Computed values

| crystal | symmetry | functional | remark | result |
|---|---|---|---|---|
| Ti$_4$RuGe | F$\bar{4}$3m, #216 | DFT (r2SCAN) | - | net magnetization 0.00 Bohr magnetons per atom |
| BiScSe$_3$ | P2$_1$/m, #11 | r²SCAN+rVV10 | - | average volume per atom 28.2 Å3/atom |
| Rh$_2$OS$_2$ | Pbcn, #60 | r²SCAN+rVV10 | - | average volume per atom 13.6 Å3/atom |
| K$_2$BaSnTe$_4$ | I$\bar{4}$2m, #121 | hybrid DFT (HSE06) | - | theoretical smallest valence-to-conduction band separation at the same k-point 1.56 eV |
| In$_2$GeSe$_5$ | Pnma, #62 | r²SCAN+rVV10 | - | average volume per atom 28.8 Å3/atom |
| MnAlZrO$_5$ | P2$_1$/c, #14 | r²SCAN+U | - | largest site-resolved magnetic moment 3.21 Bohr magnetons; μ$_{0M}$ 0.00 T; FM stabilisation energy against the most favourable competing order -25 meV per magnetic atom |
| LaAg$_3$Sb$_2$ | I4/mmm, #139 | r²SCAN+rVV10 | - | ΔH$_f$ -0.54 eV per atom |
| ZnGeC | P1 | DFT (r2SCAN) | - | average volume per atom 16.5 Å3/atom |
| ordered W$_{0.875}$Mo$_{0.125}$ | R$\bar{3}$m, #166 | the RPA on formation and cohesion (on r²SCAN's orbitals) | - | RPA cohesive energy 8.15 eV per atom; formation energy from exact exchange plus RPA correlation (EXX+RPA) 0.02 eV per atom |
| Fe4Co3Ni | Im-3m | DFT (r2SCAN) | - | average volume per atom 11.4 Å3/atom |
| MnPtO$_4$ | Fdd2, #43 | hybrid DFT (HSE06) | from a coarse k-mesh | mean altermagnetic spin-splitting energy calculated with the HSE06 hybrid functional 0.053 eV |
| Mn$_4$Co$_4$Ni(10$\bar{1}$1) surface | P$\bar{3}$m1, #164 | DFT (r2SCAN) | - | surface energy 1.93 J m⁻² |
| ordered Ta$_{0.5}$Nb$_{0.5}$C | R$\bar{3}$m, #166 | r²SCAN, Reuss's bound at 300 K | - | bulk modulus in the Reuss approximation at T = 300 K from the r2SCAN meta-GGA 313.6 GPa |
| Mo$_2$Mn$_4$Zn$_4$GaAl$_2$B$_2$ | Cmmm, #65 | DFT (r2SCAN) | - | calculated density 6.91 g/cc; decomposition energy ΔE$_d$ (compound minus competing phases) 62 meV/atom; cohesion energy 3.73 eV per atom; electronic density of states at the Fermi level N(E$_F$) 0.31 per eV per atom |
| BiVO4 | Ama2 | G0W0 with spin-orbit coupling | - | theoretical band gap 3.66 eV |
| ThNbB4 | Cmmm | DFT (r2SCAN) | - | net magnetization 0.00 Bohr magnetons per atom |
| InMo3O3 | C2/m | DFT (r2SCAN) | - | average volume per atom 14.6 Å3/atom |
| LaIrS$_3$ | Pnma, #62 | DFT (r2SCAN) | - | net magnetization 0.00 Bohr magnetons per atom |
| CoPd$_5$CuGaS$_2$ | I$\bar{4}$m2, #119 | DFT (r2SCAN) | the magnetic order is undecided | net magnetization 0.24 Bohr magnetons per atom |
| Mn$_2$FeGa | I4/mmm, #139 | DFT (r2SCAN) | - | ΔH$_f$ -0.11 eV per atom |
| HgGeSb$_2$ | Cmmm, #65 | r²SCAN+rVV10 | - | net magnetization 0.00 Bohr magnetons per atom |
| BaZrO$_2$ | P4/mmm, #123 | DFT (r2SCAN) | - | average volume per atom 17.6 Å3/atom |
| CeAgSe$_2$(100) surface | I4$_1$md, #109 | DFT (r2SCAN) | - | surface energy 0.32 J m⁻² |
| tantalum nitride | P$\bar{6}$2m, #189 | DFT (r2SCAN) | - | net magnetization 0.00 Bohr magnetons per atom |